First-principles data

A two-dimensional structure of HfVS₂Te₂ was studied in r2SCAN+rVV10, where its electronic density of states near the Fermi level (within about 0.4 eV) equals 0.418 states/eV per atom, its spin polarisation near the Fermi level equals 70.20 % and its largest local magnetic moment (spin contribution) equals 1.534 Bohr magnetons.

Tin incorporated on the titanium sublattice (site 1 of 6) in Ti₆V₂CN₃ (space group Cm) (sublattice concentration 1/18) was studied in PBEsol, where its electronic density of states near the Fermi level (within about 0.4 eV) equals 0.631 states/eV per atom.

A neutral P-on-Al antisite (site 2 of 2) in Ga3Al4P7 (space group R3) (28-atom cell) was studied in HSE06, where its computed maximum bandgap in the neighbourhood of the Fermi energy equals 1.411 eV and its computed HOMO-LUMO gap equals 0.575 eV.

scandium indium aluminum nitride (ScIn₃Al₃N₇) (space group Cm) was studied in r²SCAN, where its harmonic mean of the directional hole effective masses equals 0.971 m0.

Within PBEsol, the (11-20) surface of PtNiAl3 (space group P3m1) (8.2 Å film) is found to have a specific surface energy of 1.71 J m⁻².

A (001) slab of strontium scandium oxide (Sr₂Sc₂O₅) (space group C2/m) (11.1 Å thick film) was studied in r²SCAN, where its valence band maximum below the vacuum level equals 5.47 eV.

Within EAM (force field), intermetallic MgPd₂Ag₆ (space group C2/m) is found to have a G_Hill of 29.23 GPa, an E_VRH of 79.96 GPa, a Poisson's ratio (Hill) of 0.368, a polycrystalline longitudinal elastic wave velocity vl of 3.810 km s⁻¹, a polycrystalline transverse sound velocity of 1.742 km s⁻¹ and a Debye temperature ΘD from the average sound velocity of 227.6 K.

Magnesium incorporated on the silver sublattice (next to 6 Al and 3 Y) in intermetallic YAgAl (space group P31m) (sublattice concentration 1/9) was studied in PBEsol, where its substitution energy E_sub equals 0.97 eV.

Mg substituting for Ti in TiAgZn6 (space group P4/mmm) (1 in 4) was studied in PBEsol, where its electronic density of states near the Fermi level (within about 0.4 eV) equals 0.362 states/eV per atom.

Within PBEsol, zirconium copper gallium germanide (ZrCuGaGe) (space group P4/nmm) is found to have an electronic density of states near the Fermi level (within about 0.4 eV) of 0.470 states/eV per atom.

intermetallic Hf₃V (space group Fm3̄m) was studied in PBEsol+SOC, where its electronic density of states near the Fermi level (within about 0.4 eV) equals 1.577 states/eV per atom, its largest local magnetic moment (spin contribution) equals 1.607 Bohr magnetons and its largest orbital moment magnitude on any atom equals 0.103 Bohr magnetons.

A neutral palladium-on-aluminum antisite defect in intermetallic PtPdAgAl (space group P4mm) (32-atom simulation cell) was studied in r²SCAN, where its greatest distance moved by any host atom equals 0.129 Å.